When ilmenite NiTiO<sub>3</sub>(0001) (d<sub>slab</sub> = 18.1 Å) is calculated with LDA, the net moment is 0.38 μB/atom.
We ran r2SCAN+rVV10 on the (10-11) surface of Co2Ni2Cu (space group R-3m) (6.4 Å film) and found that its net moment is 1.08 μB/atom.
When MgFe<sub>2</sub>O<sub>3</sub>(001) (space group I4/mmm) (d<sub>slab</sub> = 6.4 Å) is calculated with PBEsol, the net moment is 1.31 μB/atom.
We ran r2SCAN+rVV10 on Co<sub>3</sub>Ag (space group Pm-3m) and found that its net moment is 1.41 μB/atom.
We ran PBEsol on Mn<sub>2</sub>ZnAl (space group P4/mmm) and found that its net moment is 1.26 μB/atom.
When a (110) film of CoFe (approximately 8 Å thick) is calculated with LDA, the net moment is 2.24 μB/atom.
When a (001) film of Au (t ≈ 10 Å, outermost Au atoms replaced with Fe) is calculated with PBE, the net moment is 1.26 μB/atom.
When MnCoNi<sub>2</sub>B<sub>2</sub> (space group Fmm2) is calculated with PBEsol, the net moment is 0.40 μB/atom.
When ErRuNiSi2 (space group I-4m2) is calculated with PBE, the net moment is 0.51 μB/atom.
When the (110) face of tetrataenite (FeNi) (d<sub>slab</sub> = 7.0 Å) is calculated with AM05, the net moment is 1.68 μB/atom.
We ran PBE on PdFe(11-20) (space group R-3m) (d<sub>slab</sub> = 9.5 Å) and found that its net moment is 1.63 μB/atom.
When Co2AlFe (space group P4/mmm) is calculated with PBE, the net moment is 1.22 μB/atom. Experimentally, Co2AlFe (L2_1, Fm-3m) has a saturation moment per atom of 1.23 μB.
We ran LDA on Co<sub>3</sub>Au(111) (space group Pm-3m) (d<sub>slab</sub> = 8.4 Å) and found that its net moment is 1.28 μB/atom.
We ran revPBE on a (111) film of Fe3Pt (about 11 Å thick, with Ru for the outermost Fe) and found that its net moment is 1.16 μB/atom.
When Fe<sub>2</sub>Ni(110) (space group Cmme) (d<sub>slab</sub> = 4.6 Å) is calculated with PBEsol, the net moment is 2.01 μB/atom.
We ran optB88-vdW on VNiSi (space group F-43m) and found that its net moment is 0.31 μB/atom.